DFT results

* triclinic Ni₆Pt₅ (P1), point defect Pt_Ni⁰ (site 5 of 6), 33-atom simulation cell: HSEsol electronic DOS in a window of about ±0.4 eV centered on the Fermi energy 0.322 states/eV per atom, electron spin polarization in an energy window around EF -29.91 %, total spin magnetic moment of the cell 22.78 μB, maximum spin magnetic moment on a single atom 1.234 μB
* tetragonal PtIr₆Fe (P4/mmm), point defect V_Ir⁰ (next to 8 Ir and 4 Pt), 32-atom simulation cell: r2SCAN+rVV10 electronic DOS in a window of about ±0.4 eV centered on the Fermi energy 0.990 states/eV per atom, electron spin polarization in an energy window around EF 10.07 %, total spin magnetic moment of the cell 12.69 μB, maximum spin magnetic moment on a single atom 3.205 μB
* rhombohedral Fe₃MoZr₂ (R-3m): r2SCAN+rVV10 electronic DOS in a window of about ±0.4 eV centered on the Fermi energy 0.709 states/eV per atom, maximum spin magnetic moment on a single atom 2.517 μB
* orthorhombic SnTi₃N (Cmcm): HSE electronic DOS in a window of about ±0.4 eV centered on the Fermi energy 0.444 states/eV per atom
* tetragonal PtBaGe₃ (I4mm), point defect Ga_Ge (5-fold site), site fraction 1/15: r2SCAN+SOC electronic DOS in a window of about ±0.4 eV centered on the Fermi energy 0.331 states/eV per atom
* orthorhombic NbTi₃Ge₈ (C222), point defect V_Ti⁰ (site 2 of 2), 24-atom simulation cell: r²SCAN electronic DOS in a window of about ±0.4 eV centered on the Fermi energy 0.394 states/eV per atom
* cubic Bi₂Pd₃S₂ (I2₁3): r²SCAN electronic DOS in a window of about ±0.4 eV centered on the Fermi energy 0.255 states/eV per atom
* monoclinic Zr₃Sc₂C₄ (C2/m), point defect Hf_Zr (6-fold site), site fraction 1/9: HSE electronic DOS in a window of about ±0.4 eV centered on the Fermi energy 0.280 states/eV per atom
* trigonal Ge₁₀Si₃C₃ (P3m1): SG4 electronic DOS in a window of about ±0.4 eV centered on the Fermi energy 0.171 states/eV per atom
* tetragonal AuPd₆Pt (P4/mmm), point defect Ir_Pt, site fraction 1/4: HSEsol electronic DOS in a window of about ±0.4 eV centered on the Fermi energy 1.011 states/eV per atom
* triclinic Sn₂Ge₅C (P1): r²SCAN electronic DOS in a window of about ±0.4 eV centered on the Fermi energy 0.061 states/eV per atom
* cubic Ga₂Ti₃N (P4₁32), point defect V_Ga⁰, 24-atom simulation cell: vdW-DF electronic DOS in a window of about ±0.4 eV centered on the Fermi energy 0.853 states/eV per atom
* TiFe4Zn (F-43m), Ga substituting for Zn, 1 in 4: optB86b-vdW (remark: doubtful) electronic DOS in a window of about ±0.4 eV centered on the Fermi energy 0.809 states/eV per atom, electron spin polarization in an energy window around EF -5.61 %, total spin magnetic moment of the cell 23.62 μB, maximum spin magnetic moment on a single atom 1.707 μB
* orthorhombic Al₆Cu₃Ni₂Co (Cmmm), point defect V_Al⁰ (14-fold site), 24-atom simulation cell: GGA-PBEsol electronic DOS in a window of about ±0.4 eV centered on the Fermi energy 0.404 states/eV per atom, total spin magnetic moment of the cell 0.000 μB, maximum spin magnetic moment on a single atom 0.000 μB
* orthorhombic WTiO₄ (Pnc2): SCAN electronic DOS in a window of about ±0.4 eV centered on the Fermi energy 0.645 states/eV per atom
* trigonal ZrTaHf (P3m1): vdW-DF2 electronic DOS in a window of about ±0.4 eV centered on the Fermi energy 1.333 states/eV per atom